First-principles data

Q: What does r2SCAN, under hydrostatic pressure give for MgCuAs in Pnma?
A: The bulk modulus under hydrostatic pressure is 86 GPa.

Task: estimate the r2SCAN+U, under hydrostatic pressure result for wolframite-type MnMoO4 in P2/c.
Answer: bulk modulus under hydrostatic pressure 127 GPa

Q: What does r2SCAN, under hydrostatic pressure give for brownmillerite-type Sr₂In₂O₅?
A: The bulk modulus under hydrostatic pressure is 110 GPa.

Task: estimate the r2SCAN, under hydrostatic pressure result for ordered Mg₀.₅Zn₀.₅SiP₂ in I4̄.
Answer: bulk modulus under hydrostatic pressure 86 GPa